First-principles data

wurtzite-structure AlN with 12.5% cation-site occupancy by zirconium and 4.17% charge-compensating metal-site vacancies, zero pressure, single Al40Zr6N48 SQS realization, lowest switching path found with all atoms free to move independently, 48 f.u. / PBEsol (remark: not checked against measurements) / ferroelectric switching energy barrier 65.8 meV per formula unit
gaseous WO(OH)⁻, triplet, anion of: hydroxooxotungsten / ωB97X-D3(BJ) (remark: a ground state's spin is unsure) / shortest central atom–ligand distance d(W–O) 1.730 Å / max. central atom-ligand distance d(W-O) 1.954 Å / O–W–O angle 154 degrees
BBB_ads → B2_ads + B_ads on aluminum-terminated RuAl(100) / optB88-vdW//rev-vdW-DF2 (remark: the same calculation in rev-vdW-DF2 missed its lab check; the saddle has no imaginary mode on a rigid slab) / activation energy (Ea) relative to the adsorbed reactant state 1.91 eV
BH3 on Cl/Mo(110) at an Cl precoverage of 8.9 atoms/nm², supercell area of 1.12 nm² / optB88-vdW//rev-vdW-DF2 (remark: the same calculation in rev-vdW-DF2 missed its lab check on clean surfaces; the layer rearranges into a higher form than its reference, and a lower one may exist) / adsorbate binding energy (negative = attractive) -0.96 eV / adsorption energy difference from the bare surface (positive if weaker) 1.85 eV
MoOBr3 on Mo/N-terminated β-Mo2N(001) / rev-vdW-DF2 (remark: this method missed its lab check) / adsorbate binding energy (negative = attractive) -5.67 eV / reaction energy to form it from solid molybdenum and gaseous HBr, H2O and H2 -6.35 eV
phosphosilicate glass with one P to eight Si (modelled as Si32P4O74), one CO2 molecule, at one cell's bottleneck, in a ring of 10 Si and 10 O atoms, centred 2.09 Å from the nearest atom of the undisturbed glass, closest contact C to O 2.52 Å / rev-vdW-DF2 on r²SCAN+rVV10 geometries (remark: not checked against measurements; the glass is a bond-switching model) / permeation barrier (highest point on the lowest-barrier path through the glass, relative to the free gas) 0.95 eV / migration barrier from the lowest-energy site to the highest saddle point on the most favorable path through the glass 1.29 eV
reaction of the MoO3 model cluster MoO2(OH)-OMoO2OH with HF2⁻ and NH4⁺ in water that breaks the Mo–O bond, with 3 extra waters treated explicitly, 1 mol L⁻¹ preassembled etchant, metal first coordinates the incoming group / PBE0-D3(BJ)/SMD//B3LYP-D4 (remark: this method missed its lab check; the metal has fewer neighbors than in many solids, so may react far more easily than its film; the metal may hold too few waters; ωB97M-V's barriers on metals are below measured ones; forms with a further bridge, which can be much lower, were left out) / largest free energy barrier at 25 °C measured from the reactants or any preceding minimum 24.2 kJ/mol / log10 of the pseudo-first-order Eyring rate constant per bond in s⁻¹ at 25 °C and 1 mol/L preassociated etchant 8.6
reactant-side complex (gas-phase ligand exchange, MoF5 + Al(CH3)2Cl → MoClF4 + Al(CH3)2F), spin-1/2 state / ωB97X-V / Mo–C distance for the extra bond between the two reactants 2.14 Å / Mo-C Mayer bond order (extra bond between the reactants) 1.06 / sum of Hirshfeld charges on the atoms of the first reactant -0.21 e / fragment spin population of reactant 1 1.00
an O vacancy in amorphous In-Ga oxide (In:Ga = 3:1), 180-atom sample no. 6, Fermi level at the conduction band minimum, against ½O2 / HISS (remark: a learned potential made the glass; not checked against measurements) / formation energy at the most stable site in charge state +2 2.35 eV / formation energy at the most stable site in charge state 0 2.58 eV
interstitial H near the interfaces of the Si(001)/SiO2/HfO2 stack, d = 0.7 Å into Si from interface 1, upper SiO2/Si(001) face, 2-fold Si coordination for q = +1, 1-fold for q = -1 / HSE06 (remark: one site in one model; this method missed its lab check) / U_eff (q = 0) -0.01 eV
aqueous cleavage of the Si-O bond of Si(OH)2(O⁻)-OSiH3 (a cluster model of SiO2 in an alkali) by HF with H3O⁺, 1 M pre-complexed etchant, +3 explicit H2O, associative route / PBE0-D3(BJ)/SMD//B3LYP-D4 (remark: this method missed its lab check) / ΔG of the reactant complex vs. separated reactants (25 °C) -78.8 kJ/mol / ΔG of TS1 for Si-F bond formation at 25 °C with respect to the separate reactants -40.4 kJ/mol / relative free energy ΔG of the adduct IM1 at 25 °C (separated reactants taken as zero) -58.1 kJ/mol / ΔG(separated reactants → TS2) at 25 °C (H transfer) -53.0 kJ/mol / ΔG of the second intermediate vs. separated reactants (adduct, 25 °C) -53.2 kJ/mol / G(product complex) − G(separated reactants) at 25 °C -92.3 kJ/mol
monoclinic hafnium oxide, F-vacancy pair (F_O–V_Hf), minimum-energy configuration at every charge state / r2SCAN (remark: not checked against measurements) / P_min (q = -3, EF at VBM), lowest principal value of the elastic dipole tensor Pij (P > 0 for expansion) 3.6 eV / middle eigenvalue of the elastic dipole tensor, charge state -3, EF at the valence band maximum (positive for lattice expansion) 5.6 eV / largest principal value of the elastic dipole tensor in charge state -3 with the Fermi level at the VBM (positive for lattice expansion) 17.4 eV
gas-phase reaction SiH3(StBu) → SiH3(SH) + Me2C=CH2 / PBE0-D3(BJ) (remark: not checked against measurements) / Δ‡H at 298 K (one step) 207.6 kJ/mol / single-step entropy of activation, ΔS‡, at 298 K and 1 bar 19 J/(mol K)
breakdown of Co(CH2CHCH2)(CO)3 already adsorbed on Co/Si-terminated CoSi(100) into Co(CH2CHCH2)(CO)2* and CO* / rev-vdW-DF2 (remark: this method puts whole depositions too far uphill) / ΔE of reaction with adsorbates at infinite separation -1.94 eV
InGaZnO4 (space group R3m) doped with 3.1×10²¹ cm⁻³ La on 25% of the Zn sites, non-SOC calculation, crystal with distinct Ga and Zn layers, ordered array of charge-neutral dopants, undoped lattice constants from r2SCAN / TASK on r²SCAN geometries (remark: not checked against measurements) / zone-folding-corrected Fermi velocity ratio vF(doped)/vF(undoped band) 0.98 / retained spectral weight (unfolded band, Fermi surface) 84 % / La band character at EF 5.8 % / site-projected band weight at the Fermi surface (replaced atom, before doping) 1.9 %
reaction Si2* → 2 Si* on Si-terminated C54-TiSi2(111) / harmonic transition-state theory on rev-vdW-DF2 (remark: this method missed its lab check on barriers; the saddle has no imaginary mode on a rigid slab; the surface itself rearranges) / log10(kf/s⁻¹) at 200 °C 7.0 / log10(kf/s⁻¹) at 300 °C 8.0 / log10(kf/s⁻¹) at 400 °C 8.8
In-Ga-O in the amorphous phase (In:Ga at. ratio 1:1), O atom (bonded to 2 In and 1 Ga; 3.44 Å from the defect) at interstitial H (charge +1; as a hydroxyl; nearest metals In at 2.7 Å, In at 2.7 Å, Ga at 2.8 Å, In at 2.8 Å and In at 2.9 Å) / r2SCAN (remark: such values missed their lab check; a learned potential made the glass; includes a lasting rearrangement of the glass) / ¹⁷O NMR quadrupolar coupling parameter C_Q 4.85 MHz / η (EFG) 0.70
In-Zn-O in the amorphous phase (In:Zn at. ratio 1:2), O atom (bonded to 2 In and 2 Zn; 3.05 Å from the defect) at an O vacancy holding one H (charge +1; as H on metal; the missing O was bonded to 2 In and 2 Zn; nearest metals Zn at 1.9 Å, In at 2.1 Å, In at 2.3 Å, Zn at 2.9 Å and Zn at 3.5 Å) / HSE06 on r²SCAN geometries (remark: such values missed their lab check; a learned potential made the glass) / ¹⁷O NMR quadrupolar coupling parameter C_Q 2.07 MHz
3C-SiC (F-43m) with Sb on 0.926% of the Si sites (4.5×10²⁰ cm⁻³), periodic array of neutral dopants, at the undoped r2SCAN lattice, no spin-orbit coupling / r2SCAN (remark: the same calculation in HSE06 missed its lab check) / rigid-band electron optical effective mass of the undoped host at equal carrier density 0.327 mₑ / bare plasma energy for the same number of electrons in the rigid bands of the undoped host 1.38 eV
amorphous InGaZnO_x (In/Ga/Zn molar ratio 2/1/2), Ga atom (bonded to 4 O; 3.71 Å from the defect) at an O vacancy holding one H (charge +1; as H on metal; the missing O was bonded to 2 In, 1 Ga and 1 Zn; nearest metals Zn at 1.9 Å, In at 2.2 Å, Ga at 2.4 Å, In at 2.6 Å and Zn at 3.1 Å) / r2SCAN (remark: such values missed their lab check; a learned potential made the glass) / ⁷¹Ga C_Q 10.0 MHz / η (EFG) 0.78
zinc-blende indium arsenide, Sn-on-In substitution, defect charge of +1 / HSE06 (partly with r²SCAN force constants) + T-matrix (remark: not checked against measurements; the defect's scattering is probably a little low; a weak resonance can come from the cell's size) / ν_res for phonon scattering 2.4 THz
SnF4(001), reaction SnCl2* + 2 F* → Sn vacancy + SnF2Cl2(g) at a top Sn atom (originally bonded to 6 F), 1.65 nm² cell / RPBE//r²SCAN+rVV10 (remark: not checked against measurements; a state may be metastable) / energy to desorb the etch product 0.52 eV
alpha-alumina, interstitial Au atom, overall spin moment 1 μB when the defect charge is +2, 0 μB when it is +1 / HSE06 (remark: the same atoms are lower as another defect; it has rearranged away from the named sites) / mass-weighted atomic displacement between the relaxed +2 and +1 charge states 6.10 amu^½ Å / maximum displacement of any atom between the q = +2 and q = +1 geometries 0.41 Å
near-interfacial silicon vacancy in a SiO2/Si0.75Ge0.25 heterostructure ((001) orientation, Si0.75Ge0.25 strained in plane to match silicon), d_int = 3.3 Å in Si0.75Ge0.25 (interface #2), 1NN shell: 1 Ge, 3 Si / HISS (remark: one site in one model; one charge is only metastable; a nearby site is lower; a lower state of another sort isn't counted; not converged with the cell's size; the same calculation in HSE06 missed its lab check) / trap energy ET − EV for the +1/0 transition, with respect to the Si0.75Ge0.25 valence band -0.03 eV
Ca-doped tetragonal (P42/nmc) HfO2 with Ca on 3.12% of cation sites and compensating vacancies on 1.56% of O sites, epitaxially strained to the (111) plane of the polar phase at +1% biaxial strain, in its own lowest-energy orientation, single Hf31CaO63 SQS / r²SCAN+rVV10 (remark: the tetragonal cell is distorted, and is tetragonal only on average) / Bader charge of Ca (average) 1.58 e / Bader charge of Hf (average) 2.73 e / Bader charge of O (average) -1.37 e
a-SiN:H with 20 at.% H (Si44N62H26 model), one HF molecule, lowest-energy site in one cell, centered 2.12 Å from the nearest atom of the pristine glass, shortest contact H–N 1.61 Å / r²SCAN+rVV10 (remark: not checked against measurements; the glass is a bond-switching model; for the intact gas, which may also react with the glass) / gas insertion energy E_ins (w.r.t. the free gas, negative for binding) -0.79 eV / E_sol(with ZPE) − E_sol(without ZPE) 0.06 eV
Si(CH3)3/Co(0001) / rev-vdW-DF2 / q_ads (Bader) 0.00 e / ΔΦ upon adsorption (1 adsorbate per 0.85 nm²) -0.63 eV / largest harmonic frequency of the adsorbed species 3017 1/cm
m-HfO2(001) on a-SiO2, interstitial H (charge -1; 4.5 Å into the monoclinic HfO2 from the interface; nearest its centre are H at 0.0 Å, Hf at 2.0 Å and Hf at 2.1 Å) in a stack / PBEsol on HSE06 geometries (remark: atoms' shifts narrowly missed their lab check; one small model of the interface) / O 1s ΔBE due to the defect (initial state, single atom, r = 3.6 Å from the defect centre) -0.16 eV / O 1s ΔBE due to the defect (initial state, single atom, r = 3.7 Å from the defect centre) -0.30 eV
reaction Rh(C2H4)2(acac)(g) + 9/2 CH3OH(g) → Rh(s) + Hacac(g) + 9/2 HCHO(g) + 4 CH4(g), Hacac: acetylacetone (enol), acac: acetylacetonate / ωB97M(2) with measured sublimation enthalpies (remark: the same calculation in ωB97M-V missed its lab check) / 298 K reaction enthalpy -0.06 eV
a free-standing (-101) film of 8 cation layers cut from monoclinic (P21/c) ZrO2, with 1 H2O taken up on each face per 35 Å² cell / r²SCAN+rVV10 (remark: not checked against measurements) / mean metal–ligand bond distance ⟨d⟩ in metal layer 1 numbered from the surface and averaged over the two faces 2.101 Å / mean metal–ligand bond distance ⟨d⟩ in metal layer 2 numbered from the surface and averaged over the two faces 2.143 Å / mean metal–ligand bond distance ⟨d⟩ in metal layer 3 numbered from the surface and averaged over the two faces 2.144 Å / mean metal–ligand bond distance ⟨d⟩ in metal layer 4 numbered from the surface and averaged over the two faces 2.143 Å
bare Mo(110) surface against an AlN(0001) surface with mixed NH2/NH3 termination, three NH2 for every NH3 on the top Al atoms, initial uptake of MoCl5 after the inhibitor butanal (100 Pa; a full layer wherever it stays), precursor pressure of 10 Pa / transition-state theory on r²SCAN+rVV10 (no better than guessing on published processes) (remark: this method missed its lab check on sticking probabilities; first steps on ideal surfaces, not a film's selectivity; this approach missed its lab check on selectivity; uptake on AlN is rough; uptake on Mo(110) is rough) / log10(R_Mo(110)/R_AlN) for uptake at 250 °C 2.6
gas-phase reaction SiH(NMe2)3 → SiH2(NMe2)2 + MeN=CH2 / transition-state theory on ωB97M-V//PBE0-D3(BJ) (remark: not checked against measurements) / lg(k∞/s⁻¹) at T = 200 °C -21.8 / lg(k∞/s⁻¹) at T = 300 °C -15.7 / lg(k∞/s⁻¹) at T = 400 °C -11.4